Relaxed structures from a DFT study of these cases:
- HfCl4 adsorbed on a full inhibitor layer of butanal (bound by butanal → C4H7O* + ½ H2; 5.6 per nm²) on bare TiN(100)
- the reaction HfCl4 → HfCl3* + Cl* at a full inhibitor layer of butanal (bound by butanal → C4H7O* + ½ H2; 5.6 per nm²) on bare TiN(100)
- the reaction [C4H7O]* + HfCl4 → Cl* + [C4H7O]HfCl3* at a full inhibitor layer of butanal (bound by butanal → C4H7O* + ½ H2; 5.6 per nm²) on bare TiN(100)
- HfCl4 adsorbed on a full inhibitor layer of butanal (bound by butanal → C4H7O* + ½ H2; 5.6 per nm²), less one molecule per cell, on bare TiN(100)
- the reaction [C4H7O]* + HfCl4 → Cl* + [C4H7O]HfCl3* at a full inhibitor layer of butanal (bound by butanal → C4H7O* + ½ H2; 5.6 per nm²), less one molecule per cell, on bare TiN(100)
- the reaction HfCl4 → HfCl4* (between the inhibitors) at a full inhibitor layer of butanal (bound by butanal → C4H7O* + ½ H2; 5.6 per nm²), less one molecule per cell, on bare TiN(100)
- the reaction HfCl4 → HfCl3* + Cl* at a full inhibitor layer of butanal (bound by butanal → C4H7O* + ½ H2; 5.6 per nm²), less one molecule per cell, on bare TiN(100)

They can include metastable forms and reference structures, such as a clean host or a free molecule. Learned potentials proposed many of the starting structures, and made any amorphous part.

A slab (C40Cl4H70HfN80O10Ti80), relaxed in r2SCAN+rVV10 with the first 80 atoms held:
285
Lattice="13.3585 0 0 0 13.3585 0 0 0 30" pbc="T T F"
N 0 0 6
N 6.679 0 6
Ti 4.676 0.668 6
Ti 11.355 0.668 6
N 2.672 1.336 6
N 9.351 1.336 6
Ti 0.668 2.004 6
Ti 7.347 2.004 6
N 5.343 2.672 6
N 12.023 2.672 6
Ti 3.34 3.34 6
Ti 10.019 3.34 6
N 1.336 4.008 6
N 8.015 4.008 6
Ti 6.011 4.676 6
Ti 12.691 4.676 6
N 4.008 5.343 6
N 10.687 5.343 6
Ti 2.004 6.011 6
Ti 8.683 6.011 6
N 0 6.679 6
N 6.679 6.679 6
Ti 4.676 7.347 6
Ti 11.355 7.347 6
N 2.672 8.015 6
N 9.351 8.015 6
Ti 0.668 8.683 6
Ti 7.347 8.683 6
N 5.343 9.351 6
N 12.023 9.351 6
Ti 3.34 10.019 6
Ti 10.019 10.019 6
N 1.336 10.687 6
N 8.015 10.687 6
Ti 6.011 11.355 6
Ti 12.691 11.355 6
N 4.008 12.023 6
N 10.687 12.023 6
Ti 2.004 12.691 6
Ti 8.683 12.691 6
Ti 0 0 8.112
Ti 6.679 0 8.112
N 4.676 0.668 8.112
N 11.355 0.668 8.112
Ti 2.672 1.336 8.112
Ti 9.351 1.336 8.112
N 0.668 2.004 8.112
N 7.347 2.004 8.112
Ti 5.343 2.672 8.112
Ti 12.023 2.672 8.112
N 3.34 3.34 8.112
N 10.019 3.34 8.112
Ti 1.336 4.008 8.112
Ti 8.015 4.008 8.112
N 6.011 4.676 8.112
N 12.691 4.676 8.112
Ti 4.008 5.343 8.112
Ti 10.687 5.343 8.112
N 2.004 6.011 8.112
N 8.683 6.011 8.112
Ti 0 6.679 8.112
Ti 6.679 6.679 8.112
N 4.676 7.347 8.112
N 11.355 7.347 8.112
Ti 2.672 8.015 8.112
Ti 9.351 8.015 8.112
N 0.668 8.683 8.112
N 7.347 8.683 8.112
Ti 5.343 9.351 8.112
Ti 12.023 9.351 8.112
N 3.34 10.019 8.112
N 10.019 10.019 8.112
Ti 1.336 10.687 8.112
Ti 8.015 10.687 8.112
N 6.011 11.355 8.112
N 12.691 11.355 8.112
Ti 4.008 12.023 8.112
Ti 10.687 12.023 8.112
N 2.004 12.691 8.112
N 8.683 12.691 8.112
N 6.68 -0.001 10.238
Ti 4.653 0.637 10.214
Ti 11.361 0.649 10.224
N 2.67 1.339 10.24
N 9.353 1.335 10.246
Ti 0.666 1.978 10.242
Ti 7.357 2.038 10.207
N 5.339 2.664 10.237
N 12.022 2.675 10.244
Ti 3.355 3.372 10.209
Ti 10.008 3.369 10.212
N 1.325 4.003 10.239
Ti 6.007 4.675 10.217
Ti 12.675 4.72 10.215
Ti 1.999 6.008 10.217
Ti 8.714 6.003 10.229
N 6.689 6.685 10.242
Ti 4.672 7.348 10.21
Ti 11.353 7.344 10.249
N 2.667 8.027 10.236
Ti 0.638 8.673 10.23
Ti 7.354 8.715 10.224
Ti 10.02 10.003 10.242
Ti 3.37 10.051 10.218
N 1.337 10.676 10.245
Ti 6.003 11.322 10.219
Ti 12.688 11.365 10.25
N 10.687 12.013 10.239
Ti 8.688 12.65 10.216
Ti 2.001 12.673 10.226
N 8.011 4.015 10.259
N 10.689 5.348 10.278
N 4.005 5.351 10.255
N 13.356 6.685 10.269
N 9.352 8.011 10.274
N 5.346 9.343 10.257
N 12.017 9.352 10.283
N 8.016 10.685 10.266
N 4.011 12.025 10.266
N 0.004 13.353 10.264
Ti 6.684 0.012 12.201
Ti 2.656 1.33 12.229
Ti 9.347 1.348 12.239
Ti 5.334 2.686 12.228
Ti 12.038 2.651 12.224
Ti 1.343 4.003 12.223
Ti 6.66 6.67 12.213
Ti 2.672 8.013 12.209
N 4.683 0.693 12.325
N 11.355 0.691 12.327
N 7.329 1.984 12.306
N 3.331 3.329 12.325
N 10.022 3.315 12.302
N 6.003 4.681 12.311
N 12.709 4.658 12.305
N 2.012 6.012 12.305
N 8.667 5.995 12.29
N 4.67 7.343 12.289
N 11.363 7.353 12.339
N 0.677 8.677 12.293
N 7.328 8.672 12.275
N 3.355 10.016 12.284
N 10.009 10.008 12.32
Ti 1.363 10.7 12.318
N 6.012 11.367 12.29
N 12.7 11.356 12.332
Ti 10.669 12.051 12.317
N 2.015 12.699 12.309
N 8.662 12.717 12.299
N 0.672 2.01 12.392
Ti 12.039 9.377 12.405
Ti 13.35 13.343 12.397
Ti 7.999 3.998 12.497
Ti 3.986 5.362 12.516
Ti 9.345 8.007 12.533
Ti 8.001 10.683 12.546
Ti 10.7 5.311 12.551
Ti 0.006 6.693 12.575
Ti 5.338 9.331 12.575
Ti 4.032 12.047 12.561
O 8.02 3.875 14.334
O 4.061 5.306 14.349
O 9.086 7.86 14.336
O 7.924 10.765 14.35
O 10.791 5.218 14.363
O 0.205 6.685 14.38
O 5.259 9.258 14.37
O 4.109 12.237 14.374
O 12.128 9.698 14.52
O 13.335 13.035 14.515
H 8.198 1.217 14.738
Cl 1.575 10.475 14.718
Cl 10.527 12.246 14.714
H 8.588 5.994 15.003
H 12.444 1.44 15.184
C 4.868 4.709 15.226
C 8.486 7.055 15.223
C 13.294 0.773 15.346
H 5.853 5.169 15.329
H 4.964 0.464 15.358
C 8.505 3.209 15.369
C 1.086 6.679 15.392
H 1.777 7.528 15.406
H 10.227 9.499 15.356
H 6.466 11.767 15.378
C 8.598 1.876 15.509
C 11.281 9.311 15.528
C 7.429 11.266 15.48
C 4.318 12.946 15.485
C 11.139 5.425 15.628
C 4.813 9.41 15.618
Hf 12.736 11.368 15.698
H 3.543 3.206 15.839
H 11.309 6.47 15.881
C 4.537 3.637 15.954
H 4.374 7.403 16.02
H 4.816 10.437 15.969
H 11.101 3.421 16.226
H 8.845 3.856 16.18
H 0.381 4.927 16.239
C 0.832 0.959 16.313
C 1.119 5.717 16.319
C 7.831 7.471 16.314
H 1.637 0.235 16.408
C 4.369 8.423 16.401
C 11.274 4.449 16.538
H 7.716 8.535 16.506
H 9.154 0.182 16.66
H 12.825 8.581 16.747
C 11.767 8.827 16.683
H 9.014 10.677 16.7
C 8.047 11.166 16.661
H 3.141 11.74 16.7
C 3.797 12.605 16.672
C 9.138 1.264 16.771
H 10.189 1.544 16.912
H 5.62 2.041 16.859
H 6.426 3.579 16.896
H 0.01 2.795 16.957
C 5.447 3.11 17.009
H 7.484 5.481 16.957
H 2.956 6.295 17.198
C 0.756 2.072 17.298
H 1.716 2.601 17.321
C 7.277 6.499 17.303
H 6.187 6.595 17.348
C 2.09 5.685 17.452
H 2.469 4.666 17.566
Cl 0.842 10.884 17.611
Cl 11.404 12.164 17.607
H 2.707 8.508 17.719
C 3.784 8.712 17.747
H 10.587 7.493 17.805
H 9.983 9.124 17.796
H 6.573 12.233 17.758
H 4.937 0.536 17.941
C 10.904 8.54 17.866
H 3.86 9.786 17.94
C 7.5 11.68 17.945
H 7.342 1.228 17.994
C 8.355 1.632 18.032
C 11.661 4.698 17.957
C 3.991 13.348 17.955
H 3.209 0.755 18.059
H 12.669 4.307 18.136
H 11.733 5.775 18.133
H 8.276 2.713 18.16
C 4.933 3.353 18.428
H 8.214 12.382 18.386
H 6.525 9.846 18.546
H 3.939 2.924 18.576
H 4.864 4.425 18.629
H 12.782 1.126 18.724
C 0.411 1.586 18.708
H 8.914 6.487 18.734
C 7.84 6.677 18.713
H 1.183 7.187 18.735
H 10.72 2.96 18.847
C 1.516 6.148 18.794
H 4.35 6.861 18.753
H 8.846 1.226 18.92
H 9.705 4.401 18.862
C 4.401 7.94 18.912
C 7.252 10.554 18.947
H 1.122 0.83 19.049
C 10.729 4.044 18.974
H 0.662 5.543 19.097
H 7.679 7.692 19.078
H 5.45 8.197 19.052
H 8.179 10.012 19.15
H 4.713 11.678 19.142
H 5.603 2.907 19.168
C 11.594 8.786 19.203
H 2.969 11.926 19.231
C 3.931 12.438 19.179
H 12.489 8.168 19.298
H 11.895 9.828 19.3
H 0.429 2.416 19.418
H 7.36 5.988 19.413
H 2.269 6.079 19.581
H 3.872 8.165 19.841
H 6.875 10.938 19.897
H 11.055 4.259 19.993
H 10.923 8.535 20.027
H 4.064 13.013 20.097

A slab (C40Cl4H70HfN80O10Ti80), relaxed in r2SCAN+rVV10 with the first 80 atoms held:
285
Lattice="13.3585 0 0 0 13.3585 0 0 0 30" pbc="T T F"
N 0 0 6
N 6.679 0 6
Ti 4.676 0.668 6
Ti 11.355 0.668 6
N 2.672 1.336 6
N 9.351 1.336 6
Ti 0.668 2.004 6
Ti 7.347 2.004 6
N 5.343 2.672 6
N 12.023 2.672 6
Ti 3.34 3.34 6
Ti 10.019 3.34 6
N 1.336 4.008 6
N 8.015 4.008 6
Ti 6.011 4.676 6
Ti 12.691 4.676 6
N 4.008 5.343 6
N 10.687 5.343 6
Ti 2.004 6.011 6
Ti 8.683 6.011 6
N 0 6.679 6
N 6.679 6.679 6
Ti 4.676 7.347 6
Ti 11.355 7.347 6
N 2.672 8.015 6
N 9.351 8.015 6
Ti 0.668 8.683 6
Ti 7.347 8.683 6
N 5.343 9.351 6
N 12.023 9.351 6
Ti 3.34 10.019 6
Ti 10.019 10.019 6
N 1.336 10.687 6
N 8.015 10.687 6
Ti 6.011 11.355 6
Ti 12.691 11.355 6
N 4.008 12.023 6
N 10.687 12.023 6
Ti 2.004 12.691 6
Ti 8.683 12.691 6
Ti 0 0 8.112
Ti 6.679 0 8.112
N 4.676 0.668 8.112
N 11.355 0.668 8.112
Ti 2.672 1.336 8.112
Ti 9.351 1.336 8.112
N 0.668 2.004 8.112
N 7.347 2.004 8.112
Ti 5.343 2.672 8.112
Ti 12.023 2.672 8.112
N 3.34 3.34 8.112
N 10.019 3.34 8.112
Ti 1.336 4.008 8.112
Ti 8.015 4.008 8.112
N 6.011 4.676 8.112
N 12.691 4.676 8.112
Ti 4.008 5.343 8.112
Ti 10.687 5.343 8.112
N 2.004 6.011 8.112
N 8.683 6.011 8.112
Ti 0 6.679 8.112
Ti 6.679 6.679 8.112
N 4.676 7.347 8.112
N 11.355 7.347 8.112
Ti 2.672 8.015 8.112
Ti 9.351 8.015 8.112
N 0.668 8.683 8.112
N 7.347 8.683 8.112
Ti 5.343 9.351 8.112
Ti 12.023 9.351 8.112
N 3.34 10.019 8.112
N 10.019 10.019 8.112
Ti 1.336 10.687 8.112
Ti 8.015 10.687 8.112
N 6.011 11.355 8.112
N 12.691 11.355 8.112
Ti 4.008 12.023 8.112
Ti 10.687 12.023 8.112
N 2.004 12.691 8.112
N 8.683 12.691 8.112
Ti 4.666 0.648 10.224
Ti 11.37 0.658 10.222
N 2.674 1.342 10.23
N 9.353 1.33 10.241
Ti 0.669 1.987 10.223
Ti 7.349 2.023 10.213
N 5.338 2.664 10.242
N 12.022 2.676 10.226
Ti 3.347 3.365 10.218
Ti 10.003 3.351 10.208
N 1.328 4.006 10.249
Ti 6.013 4.665 10.232
Ti 12.68 4.71 10.211
Ti 2.014 6.006 10.239
Ti 8.709 6.006 10.228
Ti 4.672 7.347 10.232
Ti 11.352 7.355 10.23
Ti 0.64 8.669 10.226
Ti 7.358 8.713 10.229
Ti 3.372 10.037 10.219
Ti 10.031 9.996 10.229
N 1.338 10.678 10.235
Ti 6.003 11.33 10.219
Ti 12.687 11.363 10.228
N 10.683 12.017 10.236
Ti 1.992 12.691 10.222
Ti 8.678 12.67 10.22
N 6.678 13.356 10.234
N 8.012 4.012 10.264
N 4.012 5.349 10.271
N 10.688 5.349 10.262
N 0.003 6.684 10.271
N 6.689 6.683 10.259
N 2.668 8.024 10.259
N 9.35 8.012 10.275
N 5.349 9.342 10.268
N 12.023 9.353 10.274
N 8.02 10.688 10.269
N 4.007 12.026 10.264
N 0.001 13.356 10.266
Ti 6.669 0 12.207
Ti 2.664 1.331 12.21
Ti 12.034 2.649 12.196
N 12.68 4.654 12.245
Ti 1.328 10.698 12.209
Ti 10.697 12.044 12.22
N 4.672 0.674 12.329
N 11.353 0.672 12.345
Ti 9.333 1.333 12.296
N 0.667 2.004 12.333
N 7.325 1.979 12.288
Ti 5.342 2.677 12.303
N 3.312 3.327 12.295
N 10.043 3.329 12.26
Ti 1.334 4.02 12.305
N 6.042 4.675 12.318
N 2.034 6.018 12.324
N 8.677 5.988 12.293
Ti 6.673 6.671 12.259
N 4.679 7.327 12.314
N 11.36 7.351 12.316
Ti 2.691 8.011 12.289
N 0.674 8.697 12.338
N 7.336 8.689 12.289
N 3.329 10.037 12.265
N 10.026 10.035 12.307
N 6.01 11.364 12.319
N 12.695 11.366 12.319
N 1.999 12.693 12.314
N 8.686 12.706 12.315
Ti 8.018 3.992 12.434
Ti 13.342 6.697 12.432
Ti 4.008 5.334 12.464
Ti 10.695 5.315 12.542
Ti 9.369 8.018 12.491
Ti 5.357 9.367 12.482
Ti 8.022 10.704 12.538
Ti 0.007 0.011 12.601
Ti 12.033 9.362 12.59
Ti 3.999 12.036 12.556
O 8.217 3.586 14.347
O 0.108 6.354 14.316
O 9.11 7.966 14.317
O 5.088 9.193 14.331
O 0.039 0.018 14.423
O 4.209 4.998 14.371
O 10.74 5.238 14.361
O 11.978 9.378 14.41
O 7.975 10.815 14.371
O 3.935 12.068 14.383
H 7.927 0.929 14.739
H 3.758 2.357 14.687
C 9.109 2.687 14.694
H 12.947 3.771 14.748
H 2.634 9.978 14.689
C 8.931 1.337 14.799
C 5.024 4.047 14.79
C 0.908 5.411 14.755
C 4.762 2.714 14.89
H 10.106 3.084 14.902
C 0.615 4.09 14.91
H 1.919 5.733 15.022
C 4.111 8.54 14.954
H 6.02 4.378 15.095
H 7.939 5.703 15.054
C 8.069 7.804 15.128
C 2.843 8.994 15.095
H 9.896 12.806 15.061
H 10.972 0.831 15.186
H 5.686 0.821 15.311
H 6.43 11.778 15.32
C 9.973 0.473 15.448
H 1.557 2.209 15.37
C 7.507 6.622 15.443
H 4.414 7.593 15.399
H 0.991 7.982 15.468
C 7.376 11.252 15.476
C 10.73 5.586 15.644
H 7.695 8.724 15.574
C 11.444 9.58 15.612
C 3.489 12.337 15.607
C 5.631 1.832 15.735
H 2.521 3.644 15.713
H 10.83 10.481 15.694
H 2.734 13.127 15.665
C 13.274 13.337 15.75
H 6.642 2.24 15.758
C 1.511 3.236 15.754
H 10.376 6.599 15.831
H 0.08 11.273 15.937
C 1.817 8.426 16.029
H 13.135 0.953 16.216
H 5.583 6.074 16.273
H 11.469 3.779 16.41
H 12.241 7.877 16.514
C 13.303 12.211 16.469
C 11.117 4.781 16.642
C 6.537 6.514 16.581
H 2.842 6.58 16.613
H 1.361 9.276 16.552
H 4.622 10.883 16.579
C 11.632 8.766 16.657
C 7.868 11.025 16.701
C 3.901 11.687 16.704
H 8.79 10.453 16.775
C 9.801 0.452 16.966
H 6.308 7.517 16.956
C 2.351 7.445 17.065
H 8.764 0.236 17.226
H 4.062 1.377 17.178
C 5.091 1.744 17.165
C 1.06 3.221 17.216
H 0.048 2.831 17.34
H 7.371 4.656 17.329
H 10.054 1.429 17.387
H 10.434 13.051 17.43
H 5.105 2.731 17.633
H 1.067 4.239 17.612
C 7.133 5.657 17.701
H 1.536 7.068 17.689
H 3.085 7.925 17.717
H 6.343 12.066 17.748
H 5.694 1.064 17.773
H 1.732 2.598 17.816
C 13.11 12.134 17.948
C 11.012 8.983 17.999
C 7.202 11.428 17.971
H 2.591 12.713 18.021
C 11.114 5.174 18.08
H 8.065 6.097 18.065
H 10.153 8.307 18.126
H 10.6 9.996 18.058
H 12.168 11.605 18.148
C 3.423 12.004 18.081
H 10.608 6.137 18.193
H 6.035 9.616 18.231
H 12.314 0.761 18.37
H 12.147 5.326 18.427
H 2.229 10.205 18.359
H 0.522 11.481 18.368
H 6.445 5.555 18.542
H 0.703 0.626 18.559
H 7.889 12.026 18.583
H 4.216 12.518 18.641
C 13.116 0.098 18.7
H 9.426 3.941 18.671
C 6.76 10.212 18.79
H 10.998 3.174 18.913
C 3.011 10.764 18.875
C 10.459 4.123 18.975
H 7.613 9.566 19.012
H 3.86 10.09 19.006
H 12.376 7.722 19.115
C 11.993 8.744 19.146
H 12.849 9.418 19.076
Cl 3.63 5.016 19.217
H 6.305 10.511 19.737
H 12.985 13.289 19.771
H 2.644 11.036 19.867
H 10.461 4.434 20.022
H 11.516 8.895 20.116
Cl 3.166 1.439 20.352
Hf 2.59 3.635 20.738
Cl 0.3 3.877 20.671
Cl 3.314 4.213 22.841

A slab (C40Cl4H70HfN80O10Ti80), relaxed in r2SCAN+rVV10 with the first 80 atoms held:
285
Lattice="13.3585 0 0 0 13.3585 0 0 0 30" pbc="T T F"
N 0 0 6
N 6.679 0 6
Ti 4.676 0.668 6
Ti 11.355 0.668 6
N 2.672 1.336 6
N 9.351 1.336 6
Ti 0.668 2.004 6
Ti 7.347 2.004 6
N 5.343 2.672 6
N 12.023 2.672 6
Ti 3.34 3.34 6
Ti 10.019 3.34 6
N 1.336 4.008 6
N 8.015 4.008 6
Ti 6.011 4.676 6
Ti 12.691 4.676 6
N 4.008 5.343 6
N 10.687 5.343 6
Ti 2.004 6.011 6
Ti 8.683 6.011 6
N 0 6.679 6
N 6.679 6.679 6
Ti 4.676 7.347 6
Ti 11.355 7.347 6
N 2.672 8.015 6
N 9.351 8.015 6
Ti 0.668 8.683 6
Ti 7.347 8.683 6
N 5.343 9.351 6
N 12.023 9.351 6
Ti 3.34 10.019 6
Ti 10.019 10.019 6
N 1.336 10.687 6
N 8.015 10.687 6
Ti 6.011 11.355 6
Ti 12.691 11.355 6
N 4.008 12.023 6
N 10.687 12.023 6
Ti 2.004 12.691 6
Ti 8.683 12.691 6
Ti 0 0 8.112
Ti 6.679 0 8.112
N 4.676 0.668 8.112
N 11.355 0.668 8.112
Ti 2.672 1.336 8.112
Ti 9.351 1.336 8.112
N 0.668 2.004 8.112
N 7.347 2.004 8.112
Ti 5.343 2.672 8.112
Ti 12.023 2.672 8.112
N 3.34 3.34 8.112
N 10.019 3.34 8.112
Ti 1.336 4.008 8.112
Ti 8.015 4.008 8.112
N 6.011 4.676 8.112
N 12.691 4.676 8.112
Ti 4.008 5.343 8.112
Ti 10.687 5.343 8.112
N 2.004 6.011 8.112
N 8.683 6.011 8.112
Ti 0 6.679 8.112
Ti 6.679 6.679 8.112
N 4.676 7.347 8.112
N 11.355 7.347 8.112
Ti 2.672 8.015 8.112
Ti 9.351 8.015 8.112
N 0.668 8.683 8.112
N 7.347 8.683 8.112
Ti 5.343 9.351 8.112
Ti 12.023 9.351 8.112
N 3.34 10.019 8.112
N 10.019 10.019 8.112
Ti 1.336 10.687 8.112
Ti 8.015 10.687 8.112
N 6.011 11.355 8.112
N 12.691 11.355 8.112
Ti 4.008 12.023 8.112
Ti 10.687 12.023 8.112
N 2.004 12.691 8.112
N 8.683 12.691 8.112
Ti 4.666 0.648 10.223
Ti 11.37 0.658 10.221
N 2.674 1.342 10.23
N 9.353 1.331 10.241
Ti 0.669 1.987 10.221
Ti 7.348 2.023 10.213
N 5.338 2.665 10.242
N 12.022 2.677 10.225
Ti 3.347 3.365 10.217
Ti 10.002 3.352 10.208
N 1.328 4.006 10.249
Ti 6.013 4.666 10.231
Ti 12.679 4.711 10.211
Ti 2.014 6.007 10.237
Ti 8.71 6.008 10.227
Ti 4.671 7.347 10.231
Ti 11.352 7.355 10.231
Ti 0.641 8.668 10.226
Ti 7.359 8.712 10.227
Ti 3.371 10.038 10.219
Ti 10.031 9.995 10.229
N 1.338 10.677 10.236
Ti 6.003 11.331 10.22
Ti 12.688 11.363 10.228
N 10.684 12.016 10.236
Ti 1.994 12.691 10.222
Ti 8.678 12.671 10.219
N 6.678 13.356 10.234
N 8.012 4.013 10.264
N 4.012 5.349 10.27
N 10.688 5.349 10.262
N 0.003 6.684 10.272
N 6.689 6.683 10.258
N 2.669 8.024 10.26
N 9.35 8.012 10.275
N 5.349 9.343 10.266
N 12.024 9.353 10.273
N 8.02 10.689 10.268
N 4.007 12.026 10.264
N 0.002 13.356 10.266
Ti 6.669 0 12.208
Ti 2.665 1.332 12.21
Ti 12.034 2.65 12.195
N 12.68 4.654 12.245
Ti 1.328 10.697 12.209
Ti 10.697 12.044 12.22
N 4.671 0.674 12.33
N 11.353 0.673 12.343
Ti 9.333 1.333 12.297
N 0.667 2.005 12.331
N 7.326 1.98 12.288
Ti 5.341 2.678 12.304
N 3.312 3.329 12.295
N 10.043 3.331 12.259
Ti 1.334 4.019 12.304
N 6.041 4.675 12.318
N 2.034 6.017 12.323
N 8.677 5.989 12.294
Ti 6.673 6.672 12.254
N 4.679 7.329 12.314
N 11.36 7.35 12.314
Ti 2.692 8.011 12.288
N 0.675 8.696 12.34
N 7.338 8.689 12.286
N 3.329 10.037 12.268
N 10.028 10.035 12.307
N 6.01 11.365 12.318
N 12.696 11.365 12.319
N 2 12.693 12.313
N 8.686 12.707 12.314
Ti 8.017 3.993 12.432
Ti 13.344 6.695 12.439
Ti 4.006 5.335 12.467
Ti 10.694 5.317 12.543
Ti 9.364 8.018 12.501
Ti 5.359 9.369 12.477
Ti 8.025 10.702 12.534
Ti 0.008 0.011 12.597
Ti 12.034 9.36 12.589
Ti 3.998 12.037 12.561
O 8.214 3.593 14.347
O 0.118 6.344 14.318
O 9.107 7.989 14.323
O 5.113 9.203 14.33
O 0.041 0.017 14.416
O 4.205 5.002 14.373
O 10.737 5.249 14.361
O 11.979 9.361 14.412
O 7.98 10.82 14.367
O 3.929 12.066 14.389
H 7.948 0.931 14.744
H 3.739 2.369 14.697
C 9.113 2.701 14.695
H 12.933 3.763 14.725
H 2.643 9.933 14.704
C 8.947 1.349 14.797
C 5.017 4.048 14.791
C 0.903 5.393 14.771
C 4.748 2.715 14.89
H 10.106 3.107 14.904
C 0.598 4.073 14.913
H 7.895 5.743 14.984
C 4.159 8.535 14.969
H 10.997 0.843 15.146
H 6.015 4.374 15.094
H 1.907 5.709 15.064
C 2.881 8.957 15.111
H 9.913 12.823 15.073
C 8.112 7.823 15.189
H 6.376 11.754 15.246
H 5.662 0.814 15.302
C 10.003 0.496 15.438
H 1.539 2.188 15.353
H 4.491 7.599 15.418
C 7.352 11.298 15.438
C 7.515 6.646 15.455
H 1.046 7.919 15.504
C 10.737 5.596 15.645
C 11.393 9.54 15.594
H 10.708 10.391 15.638
C 3.472 12.329 15.611
C 5.623 1.827 15.723
H 6.638 2.227 15.727
H 7.816 8.73 15.717
H 2.71 13.112 15.665
C 13.276 13.272 15.74
C 1.462 3.2 15.771
H 2.47 3.618 15.796
H 10.397 6.612 15.834
H 0.046 11.197 15.829
C 1.879 8.365 16.055
H 13.156 0.866 16.253
H 5.607 6.081 16.289
H 11.469 3.782 16.397
C 13.287 12.113 16.404
C 11.126 4.785 16.637
H 2.951 6.526 16.584
C 6.573 6.485 16.61
H 12.273 7.907 16.55
H 1.424 9.2 16.604
H 4.611 10.883 16.586
C 11.6 8.755 16.657
C 7.854 11.191 16.676
C 3.882 11.68 16.709
H 8.809 10.683 16.79
C 9.869 0.505 16.96
C 2.443 7.367 17.061
H 6.365 7.464 17.055
H 8.832 0.332 17.249
H 4.076 1.398 17.198
C 5.109 1.754 17.163
H 13.28 2.713 17.248
C 0.934 3.12 17.205
H 7.434 4.584 17.205
H 10.166 1.478 17.36
H 10.485 13.088 17.422
H 5.142 2.745 17.62
H 0.901 4.119 17.646
H 6.267 12.21 17.646
C 7.169 5.543 17.659
H 1.64 6.959 17.68
H 3.174 7.856 17.715
H 5.718 1.076 17.766
H 1.577 2.492 17.826
C 7.151 11.626 17.915
C 13.09 11.972 17.877
H 10.056 8.241 18.04
C 10.904 8.939 17.968
H 10.463 9.94 18.018
H 12.133 11.46 18.048
H 2.535 12.661 18.021
C 11.147 5.172 18.078
H 8.084 5.966 18.082
C 3.392 11.983 18.085
H 10.62 6.121 18.209
H 6.075 9.771 18.224
H 0.482 11.275 18.265
H 12.342 0.593 18.399
H 12.183 5.349 18.401
H 2.265 10.139 18.361
H 6.467 5.352 18.473
H 7.796 12.284 18.51
H 0.725 0.413 18.58
H 4.166 12.524 18.647
H 9.506 3.892 18.704
C 13.129 13.255 18.694
C 6.75 10.429 18.777
H 11.103 3.167 18.904
C 3.022 10.729 18.879
C 10.54 4.101 18.984
H 3.895 10.089 19.017
H 12.246 7.702 19.136
H 7.628 9.837 19.052
Cl 3.485 4.655 19.16
C 11.825 8.709 19.165
H 12.66 9.411 19.161
H 6.251 10.741 19.697
H 12.992 13.034 19.754
H 2.636 10.986 19.868
H 10.558 4.409 20.031
H 11.288 8.82 20.109
Cl 5.398 7.674 20.299
Hf 3.571 6.343 20.723
Cl 1.641 7.599 20.727
Cl 3.826 5.395 22.802
